| compound | space group | functional | Debye characteristic temperature from elastic data [K] |
|---|---|---|---|
| Al<sub>4</sub>Zn<sub>3</sub>Mg<sub>3</sub>N<sub>8</sub> | C2, no. 5 | PET-OMAD-S+D3(BJ) (machine-learned potential) | 610.8 |
| GaScO<sub>3</sub> | C2/m, no. 12 | DFT-PBE | 552.1 |
| ordered Si<sub>0.5</sub>Sn<sub>0.25</sub>Ge<sub>0.25</sub> | P-4m2, no. 115 | DFT-r2SCAN | 392.4 |
| Ba2TiSnO6 | Fm-3m | PET-OMAD-S+D3(BJ) (machine-learned potential) | 548.3 |